barium sulfite [No. 6] by r²SCAN -> Bader partial charge averaged over Ba sites 1.69 e, Bader partial charge averaged over S sites 2.58 e, Bader partial charge averaged over O sites -1.42 e
filled skutterudite Fe4YP12, 57Fe Mössbauer spectrum by r²SCAN -> Fe isomer shift relative to α-Fe 0.00 mm/s, electric quadrupole splitting at the iron nucleus 0.62 mm/s, Fe-site V_zz 3.73 ×10²¹ V/m², iron electric field gradient (EFG) asymmetry parameter 0.00